r²SCAN run on Pd3CuNi2In6 (No. 148) finished: electronic density of states near the Fermi level (within about 0.4 eV) = 0.407 states/eV per atom
HSE06 run on Ca2NbO3 (No. 12) (remark: doubtful: a missing or small moment may come from starting with too little spin, or none) finished: electronic density of states near the Fermi level (within about 0.4 eV) = 0.198 states/eV per atom